Computed values

Formula	System	Functional	Lowest Wiberg bond order from Ti to the ligand's carbonyl O	Highest Wiberg bond order from Ti to the ligand's carbonyl O	Lowest Wiberg bond order from Ti to water	Highest Wiberg bond order from Ti to water
aqueous-phase [Ti(C<sub>5</sub>H<sub>7</sub>O<sub>2</sub>)<sub>2</sub>(H<sub>2</sub>O)<sub>2</sub>]2+	octahedral, singlet, ligand bound by 4 carbonyl O; ligand, in any protonation state: acetylacetonate	ωB97M-V/SMD//B3LYP-D4 with no outer waters	0.58	0.83	0.37	0.40